An O atom (bonded to 1 Ga and 2 Zn; to 1 In, 1 Ga and 2 Zn without the defect; 2.08 Å from the defect) at interstitial H (charge -1; as a hydroxyl; nearest metals Zn at 2.5 Å, Ga at 2.8 Å, In at 2.9 Å, Zn at 3.0 Å and Ga at 3.1 Å) in InGaZnO4 (amorphous, quench rate = 270 K/ps) was studied in HSE06 on r2SCAN geometries (remark: such values missed their lab check; a learned potential made the glass; metals trap two of the electrons, and in HSE06 such forms are almost never as stable as charge +1; includes a lasting rearrangement of the glass), where its ¹⁷O quadrupolar coupling constant C_Q equals -4.19 MHz.